{"formula": "Cs2Rb2Au2HCl", "sg": "P2/m, no. 10", "xc": "AM05", "remark": "doubtful: it includes the strain energy of another functional's geometry", "ΔE_mix vs. P2/m Cs4Au2HCl and P2/m Rb4Au2HCl [meV per atom]": 2.891}